Formula  System  Method  Remark  Result
non-crystalline In–Ga–Zn oxide with [In]:[Ga]:[Zn] = 4:1:1  O atom (bonded to 3 In; 2.54 Å from the defect) at an O vacancy holding one H (charge -1; as H on metal; the missing O was bonded to 2 In and 2 Ga; nearest metals Ga at 1.8 Å, Ga at 2.2 Å, In at 2.3 Å, In at 2.3 Å and Ga at 3.4 Å)  DFT-r2SCAN  such values missed their lab check; a learned potential made the glass; the structure isn't a minimum in HSE06; it may ionize in a larger cell; metals trap two of the electrons, and in HSE06 such forms are almost never as stable as charge +1  quadrupole coupling C_Q of ¹⁷O 4.80 MHz; field-gradient asymmetry η 0.18
Al2O3 on In0.5Ga0.5As(001) (cation-term.)  As atom (bonded to 2 Ga at 2.43 to 2.52 Å and 2 In at 2.64 to 2.66 Å; 4.0 Å from the defect's centre; 4.9 Å into the In0.5Ga0.5As from the interface) at an As vacancy (charge +1; 4.8 Å into the In0.5Ga0.5As from the interface) in a stack  PBEsol ΔSCF on HSE06 geometries  atoms' shifts narrowly missed their lab check; one small model of the interface; the alloy is an ordered stand-in  core-level As 3d binding-energy shift (relative to the same atom without the defect) 0.36 eV; initial-state part of the As 3d shift (relative to the same atom without the defect) 0.40 eV; final-state (screening) part of the As 3d shift (relative to the same atom without the defect) -0.04 eV
WCl5 on OH/H-terminated Si(100)-(2×1), one of each per dimer, with the OH groups all on one side of the dimer row  0.85 intact molecules per nm²  ωB97M-V//r2SCAN+rVV10  not checked against measurements  adsorption energy (negative if bound) -1.57 eV
reaction Ti(N(CH3)2)4* + H* → Ti(N(CH3)2)3* + HN(CH3)2* on Al-terminated γ-TiAl(110)  -  harmonic transition-state theory on RPBE//rev-vdW-DF2  a lower path, on which other bonds change too, may exist  log10 of the forward rate constant in s⁻¹ (200 °C, per site at unit coverages) -3.2; log10 of the forward rate constant in s⁻¹ (300 °C, per site at unit coverages) -0.3; log10 of the forward rate constant in s⁻¹ (400 °C, per site at unit coverages) 1.8; log10 of the backward rate constant in s⁻¹ (300 °C, per site at unit coverages) -8.8
the gas-phase oxidative addition Ir(acac)(CO) + HI → IrH(acac)I(CO)  acac: acetylacetonate  ωB97X-D3(BJ)  -  I-H distance (broken bond, in the product) 3.02 Å; I-H Mayer bond order (broken bond, in the product) 0.04; Ir-I distance (new bond in the product) 2.58 Å; Ir-I Mayer bond order (new bond in the product) 0.90; Ir-H distance (new bond in the product) 1.53 Å; Ir-H Mayer bond order (new bond in the product) 0.96
an isolated pair of neutral Ge and La atoms  lowest electronic state found, spin-unrestricted  scalar-relativistic r2SCAN  -  net number of unpaired spins (2.2 Å apart) 1; net number of unpaired spins (2.4 Å apart) 1
monatomic iodine adsorbed on the Si-terminated (112) facet of tetragonal-phase MoSi2 after adsorption of 19.4 molybdenum atoms per square nanometer  A = 1.24 nm²  optB88-vdW//rev-vdW-DF2  the same calculation in rev-vdW-DF2 missed its lab check on clean surfaces; the surface itself rearranges; the layer rearranges into a lower form than its reference  adsorption energy (negative if bound) -4.26 eV; change in adsorption energy from the clean surface (positive if weaker) -1.53 eV
Ge_In defect near the interface between amorphous HfO2 and the amorphous In2O3 beneath it  in the amorphous In2O3, 3.1 Å away from interface 1  DFT-r2SCAN  one site in one model; the glass itself may hold the carrier; includes a wider rearrangement of the stack; the same calculation in HSE06 missed its lab check  transition level above valence band of amorphous In2O3 (+3/+1) 0.62 eV